Calculated properties

HSE06-D3(BJ)//r²SCAN+rVV10 predicts that the reaction Zn* + 2 F* + 2 HCOOH(g) → Zn vacancy + Zn(HCOO)2(g) + 2 HF(g) at a top Zn atom (originally bonded to 4 F and 1 O) on fluorinated w-ZnO(10-10) (11.9 F/nm²) (cell area 1.34 nm²) (remark: r2SCAN+rVV10 missed its lab check on which materials etch; the surface is metastable, as it has a lower form) has an overall reaction energy per removed atom of 2.08 eV.
r²SCAN+rVV10 gives the reaction Sc* + 3 F* + HCl(g) → Sc vacancy + ScF2Cl(g) + HF(g) at a top Sc atom (originally bonded to 6 F) on ScF3(100) at its sixfold site (1.62 nm² cell) (remark: this method missed its lab check on which materials etch; includes a rearrangement of the surface; the vacancy's form may be peculiar to r2SCAN+rVV10) an overall reaction energy per removed atom of 4.67 eV.
r²SCAN+rVV10 predicts that the reaction Al* + 3 F* + 2 Hhfac(g) → Al vacancy + AlF(hfac)2(g) + 2 HF(g) at a top Al atom (originally bonded to 5 F) on amorphous AlF3 (1.39 nm² cell) (remark: this method missed its lab check on which materials etch; one site of one small amorphous model) has an overall reaction energy per removed atom of 3.32 eV.
rev-vdW-DF2//r²SCAN+rVV10 predicts that the reaction Zr* + 4 F* + 2 SiI4(g) → Zr vacancy + ZrF2I2(g) + 2 SiFI3(g) at a top Zr atom (originally bonded to 6 F) on β-ZrF4 (100) surface (cell area 1.54 nm²) (remark: r2SCAN+rVV10 missed its lab check on which materials etch) has an overall reaction energy per removed atom of 2.28 eV.
r²SCAN+rVV10 gives the reaction Y* + 3 F* + 3 Sn(acac)2(g) → Y vacancy + Y(acac)3(g) + 3 SnF(acac)(g) at a top Y atom (originally bonded to 8 F) on YF3(010) slab (cell area 1.66 nm²) (remark: this method missed its lab check on which materials etch) an overall reaction energy per removed atom of 4.50 eV.
HSE06-D3(BJ)//r²SCAN+rVV10 gives the reaction Al* + 3 F* + CH3OH(g) → Al vacancy + AlF2(OCH3)(g) + HF(g) at a top Al atom (originally bonded to 3 O and 3 F) on fluorinated α-Al2O3(0001) with 15.3 F/nm² (cell area 1.37 nm²) (remark: r2SCAN+rVV10 missed its lab check on which materials etch) an overall reaction energy per removed atom of 5.06 eV.
HSE06-D3(BJ)//r²SCAN+rVV10 predicts that the etch reaction ZnCl2(s) + Hacac(g) → ZnCl(acac)(g) + HCl(g) of periodic bulk crystal of ZnCl2 (Pna21) (remark: only r2SCAN+rVV10 has a lab check's verdict) has an overall reaction energy per removed atom of 1.75 eV.
ωB97M-V//r²SCAN+rVV10 gives the etch reaction NiCl2(s) + Hhfac(g) → NiCl(hfac)(g) + HCl(g) of bulk NiCl2 (R-3m) (remark: only r2SCAN+rVV10 has a lab check's verdict) an overall reaction energy per removed atom of 2.34 eV.
rev-vdW-DF2//r²SCAN+rVV10 predicts that the etch reaction CuCl2(s) + Hhfac(g) → CuCl(hfac)(g) + HCl(g) of periodic bulk crystal of CuCl2 (C2/m) (remark: only r2SCAN+rVV10 has a lab check's verdict) has an overall reaction energy per removed atom of 1.39 eV.
ωB97M-V//r²SCAN+rVV10 predicts that the reaction Co* + 2 Cl* + 2 HCOOH(g) → Co vacancy + Co(HCOO)2(g) + 2 HCl(g) at a top Co atom (originally bonded to 5 Cl) on CoCl2(10-14) slab (cell area 1.49 nm²) (remark: r2SCAN+rVV10 missed its lab check on which materials etch) has an overall reaction energy per removed atom of 3.40 eV.
HSE06-D3(BJ)//r²SCAN+rVV10 predicts that the reaction Hf* + 4 F* + 2 Ga(NMe2)3(g) → Hf vacancy + HfF2(NMe2)2(g) + 2 GaF(NMe2)2(g) at a top Hf atom (originally bonded to 6 F) on HfF4 in the amorphous phase (cell area 1.39 nm²) (remark: r2SCAN+rVV10 missed its lab check on which materials etch; one site of one small amorphous model) has an overall reaction energy per removed atom of 3.50 eV.
HSE06-D3(BJ)//r²SCAN+rVV10 predicts that the reaction Ga* + 3 F* + Zn(C2H5)2(g) → Ga vacancy + GaF2(C2H5)(g) + ZnF(C2H5)(g) at a top Ga atom (originally bonded to 5 F) on GaF3(01-12) (5-fold-coordinated site) (cell area 2.01 nm²) (remark: r2SCAN+rVV10 missed its lab check on which materials etch) has an overall reaction energy per removed atom of 3.52 eV.
RPBE//r²SCAN+rVV10 gives the reaction Zn* + 2 F* + H2(g) → Zn vacancy + ZnHF(g) + HF(g) at a top Zn atom (originally bonded to 5 F) on ZnF2(110) (1.65 nm² cell) (remark: r2SCAN+rVV10 missed its lab check on which materials etch) an overall reaction energy per removed atom of 2.00 eV.
rev-vdW-DF2//r²SCAN+rVV10 gives the etch reaction MgCl2(s) + 2 C2H6(g) → Mg(C2H5)2(g) + 2 HCl(g) of periodic bulk crystal of MgCl2 (R-3m) (remark: only r2SCAN+rVV10 has a lab check's verdict) an overall reaction energy per removed atom of 7.12 eV.
HSE06-D3(BJ)//r²SCAN+rVV10 gives the reaction La* + 3 F* + 2 HCOOH(g) → La vacancy + LaF(HCOO)2(g) + 2 HF(g) at a top La atom (originally bonded to 9 F) on LaF3(0001) slab (cell area 1.33 nm²) (remark: r2SCAN+rVV10 missed its lab check on which materials etch) an overall reaction energy per removed atom of 5.56 eV.
RPBE//r²SCAN+rVV10 predicts that the reaction Ga* + 3 F* + Hacnac(g) → Ga vacancy + GaF2(acnac)(g) + HF(g) (acnac = 4-iminopent-2-en-2-olate) at a top Ga atom (originally bonded to 3 F and 2 O) on fluorinated β-Ga2O3(010) with 11.6×10¹⁴ F/cm² (cell area 1.37 nm²) (remark: r2SCAN+rVV10 missed its lab check on which materials etch; the surface is metastable, as it has a lower form) has an overall reaction energy per removed atom of 1.42 eV.